Calculated properties

Ca2MgInO (#123) by mBEEF → DOS within ~0.4 eV of EF 0.305 states/eV per atom
Mn2Au3Al (#99) by DFT-LDA → DOS within ~0.4 eV of EF 0.663 states/eV per atom, DOS spin polarization near EF -50.00 %, max. atomic spin moment ms 3.764 μB